DFT results

formula, system, method, remark, quadrupole coupling C_Q of ⁶⁷Zn [MHz]
amorphous InGaZnO4 (cooled at 3 K/ps), "Zn atom (bonded to 4 O; 3.78 Å from the defect) at interstitial H (charge -1; as H on metal; nearest metals Zn at 1.7 Å, In at 2.0 Å, Ga at 2.4 Å, Zn at 3.0 Å and Ga at 3.1 Å)", LAK on r²SCAN geometries, such values missed their lab check; a learned potential made the glass; usually not the lowest form at this charge, 46.4